First-principles data

| Crystal | Space group | Case | Functional | Remark | Result | measured |
|---|---|---|---|---|---|---|
| TlFeSe2 | C2/m | -1% strain applied along the [010] axis | vdW-DF | not the ground state; doubtful | DOS within ~0.2 eV of E_F 0.678 states/eV per atom | - |
| Rb2TiWN4 | I-4 | - | r2SCAN | - | average volume per atom 18.6 A^3/atom | - |
| CsHgTlCl6 | P312 | - | r2SCAN | - | theoretical smallest direct gap 2.558 eV | - |
| BaCoC2O6 | R-3m | ferromagnetic | optB86b-vdW | doubtful: it includes the strain energy of another functional's geometry | formation energy per atom -1.80 eV atom⁻¹ | - |
| Pt5Al6 | Immm | lattice fixed to that of Ni5Al6 | r2SCAN | doubtful: the average over energy may be far from the value at the Fermi level itself, and can even change the other way | DOS within ~0.4 eV of E_F 0.283 states/eV per atom | - |
| ordered Mg2Sc3Hf0.5Zr0.5 | I4/mmm | under biaxial strain of -2% in the (001) plane | r2SCAN | - | average volume per atom 23.3 A^3/atom | - |
| Pt2Li | Fd-3m | - | SCAN+rVV10 | - | DOS within ~0.2 eV of E_F 0.336 states/eV per atom | - |
| BaPbHf2O6 | Pmm2 | - | LDA | doubtful: it includes the strain energy of another functional's geometry | formation energy per atom -3.26 eV atom⁻¹ | - |
| CaBi2O6 | P-31m | under biaxial strain of +1% in the (10-10) plane | HSE06 | - | c 5.096 Å; D_calc 6.841 g/cm³; mean nearest-neighbour (NN) spacing 2.134 Å; shortest Bi nearest-neighbour distance 2.095 Å; largest Bi–ligand distance in the first coordination shell 2.108 Å; (10-10) out-of-plane strain -0.739 % | - |
| BiCrCl6 | C2 | parallel magnetic moments | SOGGA | - | max. atomic spin moment m_s 2.857 μ_B | - |
| CH3F | P21/c | at 4 GPa | GW (G0W0 from r²SCAN) | doubtful: the cells may differ in a second way, such as a distortion that only some of them made, so their differences needn't come from the stated change | theoretical smallest direct gap 11.44 eV | - |
| CuInSn | F-43m | - | PET-OMat-S (machine-learned potential) | - | bulk modulus B_0 63 GPa | - |
| TiRuAs2O8 | Amm2 | - | PBEsol | - | DOS within ~0.4 eV of E_F 0.339 states/eV per atom | - |
| MgSn3C4N8 | R-3m | - | HSE06 | - | Debye temperature from elastic constants 354.3 K | - |
| UPtAs2 | P4/nmm | - | r2SCAN | - | net magnetic moment μ 0.47 Bohr magnetons per atom | - |
| La4AgS7 | C2/m | +2.4% biaxial strain in the (010) plane | HSE06 | doubtful: a missing or small moment may come from starting with too little spin, or none | DOS within ~0.4 eV of E_F 0.037 states/eV per atom | - |
| Ba2AlO4 | I4/mmm | - | HSE06 | - | average volume per atom 14.6 A^3/atom | - |
| TiMoMn4 | F-43m | - | r2SCAN | - | theoretical band-gap energy 0.00 eV | - |
| Ga3SbAs2 | I-4m2 | - | r²SCAN+rVV10 | - | average volume per atom 24.5 A^3/atom | - |
| MoSn2S4Se2 | C2/m | under biaxial strain of +2% in the (001) plane | HSE06 | - | net magnetic moment μ 0.22 Bohr magnetons per atom | - |
| powellite (calcium molybdenum oxide) | - | - | HSE06+BSE | - | exciton binding energy (lowest direct state) 1.440 eV; energy of the lowest optically active exciton 3.946 eV; refractive index n at 589 nm with electron-hole interaction 2.079 | refractive index = 1.974 (powellite, tetragonal, at 589 nm) |
| CaPdO3 | P63/mmc | - | PBEsol+DMFT | - | largest long-lived d-shell local moment in the paramagnetic state 0.040 μ_B; largest equal-time local magnetic moment of any d shell 1.105 μ_B | - |
| Zn5HgTe6 | P1 | - | AK13 | doubtful | hole effective mass m_h* harmonically averaged over directions 0.405 m_0 | - |
| Fe3Cu4 | R3 | (10-10)-plane biaxial strain: +4.5%, cell clamped out of plane | PET-OMat-S (machine-learned potential) | - | energy difference ΔE with respect to the unstrained lattice 40.91 meV per atom; average in-plane stress (σ_xx + σ_yy)/2 (tensile > 0) 11.15 GPa | - |
| distorted-rutile niobium(IV) oxide | I4_1/a | under biaxial strain of +0.5% in the (001) plane | vdW-DF3-opt1 | - | theoretical smallest direct gap 0.541 eV | - |
| TiAl2 | I41/amd | -1.5% biaxial strain in the (001) plane | r2SCAN | - | (001) out-of-plane strain 0.840 % | - |
| Ta2HfGe3C6 | P3m1 | - | HSE06 | - | DOS within ~0.4 eV of E_F 0.246 states/eV per atom | - |
| YNiO2 | P4/mmm | lattice fixed to that of LaNiO2 | AM05+U | doubtful | max. atomic spin moment m_s 0.050 μ_B | - |
| BeCu2F4 | I-42m | - | HSE06+BSE | - | 50th-percentile optical transition energy 6.890 eV | - |
| Fe14AlGa | Cmmm | - | WC | - | DOS within ~0.4 eV of E_F 0.989 states/eV per atom; spin polarization near E_F 4.20 %; max. atomic spin moment m_s 2.210 μ_B | - |
| Mg3Rh4Ga | P4/mmm | - | MACE-MPA-0 (machine-learned potential) | - | Hill-averaged shear modulus G_H 66.33 GPa; Hill-averaged Young's modulus 168.5 GPa; C11 200.6 GPa; C12 87.96 GPa; C13 84.72 GPa; C33 183.6 GPa | - |
| Mn2FeCo4Ni5 | Pmm2 | under biaxial strain of +3% in the (001) plane | PBEsol | - | average volume per atom 10.8 A^3/atom | - |